DFT results

According to r2SCAN meta-GGA, Cs2AgNpO6 in I4/mmm (remark: Its Ag is formally divalent, but has no moment here. Opposed spins weren't tried, and may lie lower and have a far wider gap, so this state and its values may be false) has an electron effective mass mn* (density of states) of 3.5 m₀, a 300 K effective density of conduction-band states NC of 1.6e+20 per cm³, a spacing of the two lowest CBs of 0.20 eV, a hole eff. mass of 2.5 m₀, a m*_DOS,h of 7.7 m₀ and an effective density of states for holes at T = 300 K of 5.4e+20 per cm³. According to r2SCAN meta-GGA, Zr6Bi2Te in Amm2 has an electronic density of states at the Fermi level N(EF) of 0.74 per eV per atom. According to r2SCAN meta-GGA, RbK2GdTa2O8 in P-3m1 has an average spin moment ms per Gd site including the moments it induces of 7 Bohr magnetons. According to r2SCAN meta-GGA, TiIr2Al8 in Immm has an imaginary part of the interband dielectric function at 0.5 eV of 33, an imaginary part of the interband dielectric function at 0.75 eV of 26, an imaginary part of the interband dielectric function at 1 eV of 18, an imaginary part of the interband dielectric function at 1.25 eV of 15, an imaginary part of the interband dielectric function at 1.5 eV of 22 and an imaginary part of the interband dielectric function at 2 eV of 20. At the r²SCAN+rVV10 level, Cs2PaOI5 in I4mm shows a Pa–O nearest-neighbor distance of 1.82 Å, a Pa–I nearest-neighbor distance of 2.99 Å and a Cs–I nearest-neighbor distance of 4.06 Å. According to r2SCAN meta-GGA, RuCuZnGa in Pmmm has a mean Bader basin volume V_Bader of Ru of 16.7 Å^3, a mean Bader basin volume V_Bader of Cu of 12.3 Å^3, a mean Bader basin volume V_Bader of Zn of 11.2 Å^3 and a mean Bader basin volume V_Bader of Ga of 12.1 Å^3. According to r²SCAN with spin–orbit coupling, C15H11FN2O3S in P-1 has a spin splitting of the valence band of 0.00 meV, a k-linear spin-splitting coefficient of the valence band of 0.00 eV Å, a SOC-induced conduction-band spin splitting of 0.00 meV and a coefficient α of the linear-in-k spin splitting in the conduction band of 0.00 eV Å. At the r2SCAN meta-GGA level, Ir4InSn6 in I-42m shows an imaginary part of the interband dielectric function at 0.5 eV of 50, an imaginary part of the interband dielectric function at 0.75 eV of 21, an imaginary part of the interband dielectric function at 1 eV of 17, an imaginary part of the interband dielectric function at 1.25 eV of 15, an imaginary part of the interband dielectric function at 1.5 eV of 15 and an imaginary part of the interband dielectric function at 2 eV of 12. At the r²SCAN+rVV10 level, Sr2LaSb2 in P-3m1 shows a 11 component of the elastic stiffness tensor in Voigt notation of 59.6 GPa, a 12 component of the elastic stiffness tensor in Voigt notation of 25.7 GPa, a 13 component of the elastic stiffness tensor in Voigt notation of 32.4 GPa, a 33 component of the elastic stiffness tensor in Voigt notation of 40.4 GPa, a 44 component of the elastic stiffness tensor in Voigt notation of 30.0 GPa and a 14 component of the elastic stiffness tensor in Voigt notation of -1.4 GPa. According to r²SCAN+rVV10, Cs4Ce3NdS8 in R-3m has a total magnetization excluding the 4f moments of neodymium of 3 μB per formula unit and a magnetic polarization J without the 4f moments of neodymium of 0.070 T. At the r2SCAN meta-GGA level, LuUCu4Si4 in P4/mmm shows a formation enthalpy of -0.5 eV per atom. According to r2SCAN meta-GGA, Ca4HfN4 in P-1 has a linear pressure coefficient of Eg of 25.7 meV/GPa, a calculated derivative of the band gap with respect to ln V of -2.41 eV, a calculated slope of the minimum direct gap vs. ln(V/V0) of -1.99 eV and a B of 94.0 GPa. According to r²SCAN+rVV10, EuAg2SiSe4 in I222 has a formation enthalpy of -0.8 eV per atom. According to r2SCAN meta-GGA, Pd5Cu2In in I4/mmm has a 11 component of the elastic stiffness tensor in Voigt notation of 213 GPa, a 12 component of the elastic stiffness tensor in Voigt notation of 118 GPa, a 13 component of the elastic stiffness tensor in Voigt notation of 160 GPa, a 33 component of the elastic stiffness tensor in Voigt notation of 186 GPa, a 44 component of the elastic stiffness tensor in Voigt notation of 91.7 GPa and a 66 component of the elastic stiffness tensor in Voigt notation of 57.5 GPa. At the r²SCAN+rVV10 level, K3Os(SO2)(CN)4·H2O in P-1 shows a B/G of 2.41, a longitudinal sound velocity of 4.01 km s⁻¹, a sound velocity vT (shear mode) of 2.07 km s⁻¹, a Debye sound velocity vD of 2.32 km s⁻¹, a θ_Debye of 279 K and a minimum lattice thermal conductivity of 0.74 W/m-K. At the r2SCAN meta-GGA level, TaIr3Ga2 in P4/mmm shows a 5d-projected local density of states at the Fermi level per eV per tantalum atom of 0.66, a 5d-projected local density of states at the Fermi level per eV per iridium atom of 0.22, a 4s-projected local density of states at the Fermi level per eV per gallium atom of 0.017 and a 4p-projected local density of states at the Fermi level per eV per gallium atom of 0.068.